Calculated properties

Crystal	Space group	Case	Functional	Remark	Result
Zr3GeO8	I-42m	neutral vacancy on the Zr sublattice (4-fold site), 24-atom simulation cell	LDA	-	net spin moment of the cell 4 μB; largest spin moment on one atom 0.665 μB
Cd2SSe	P3m1	(11-20)-oriented surface, t_film = 4.2 Å	PBEsol	-	electron affinity 3.76 eV
TaMo2ReS8	Pmm2	-	rev-vdW-DF2	-	theoretical widest gap near the Fermi level 0.610 eV; theoretical gap between filled and empty levels 0.610 eV
GeSi2N4	P21/m	neutral N vacancy (site 2 of 4), 28-atom cell, from the pure elements	PBE+D3	doubtful: it includes the strain energy of another functional's geometry	formation energy 4.27 eV
SnBiSbTe4	R3m	-	HSE06	-	theoretical band gap 0.48 eV
TaSnSe4	P-3m1	Sb-on-Ta substitution, 1/4 substitution	PBE+D3(BJ)	-	lattice constant a 3.745 Å; lattice constant c 11.96 Å; mean distance from the doped site to its 6 nearest neighbours 2.769 Å; change in volume per atom 3.887 %
Ga3P2As	P3m1	Al substituting for Ga (next to 4 P), 1 in 12	HSE06@PBE	-	theoretical widest gap near the Fermi level 2.031 eV; theoretical gap between filled and empty levels 2.031 eV
CdZnS2	P-4m2	neutral Zn antisite on the Cd site, 32-site supercell, all Δμ = 0 relative to the elemental phases	WC	doubtful: it includes the strain energy of another functional's geometry	formation energy -0.26 eV
CuIn2PS2	I-4m2	-	PBEsol	-	volume 22.3 Å³ per atom
TaNbW2S5O3	Cm	-	PET-MAD-S 1.6 (machine-learned potential)	-	bulk modulus 166 GPa
FeNiCu	P3m1	-	PBEsol	-	magnetic moment 1.01 μB per atom
Zr5CN4	C2/m	-	PET-OMAD-S (machine-learned potential)	-	lowest optical phonon at the zone centre (negative if imaginary) 147.3 cm⁻¹
copper monoiodide	P3m1	ultrathin sheet, thickness of 4 layers	PBE+D3(BJ)	-	cleavage energy 0.34 J/m²
rutile GeO2	P42/mnm	Fe substituting for Ge, 1 in 8	PBEsol	-	lattice constant a 4.416 Å; lattice constant c 2.897 Å; mean distance from the doped site to its 6 nearest neighbours 1.881 Å; change in volume per atom -0.711 %
Ge2Si	P3m1	neutral Ge vacancy (next to 1 Ge and 3 Si), 24-atom cell, Ge-rich	r2SCAN	doubtful	formation energy 2.71 eV
C15 ScNi2	-	Hf-on-Sc substitution, 1/8 substitution	r2SCAN	-	density of states within about 0.4 eV of the Fermi level 0.742 states/eV per atom